Simulation summary

AgNb8 (space group I4/mmm, no. 139)
functional: HISS
volume: 17.8 Å³/atom

Cd2Cu2Ba2Te5 (space group P1, no. 1), ordered P1 structure with 59% unlike-atom pairs
functional: HSE06
remark: doubtful: it includes the strain energy of another functional's geometry
energy relative to the C2/m order: 24.76 meV/atom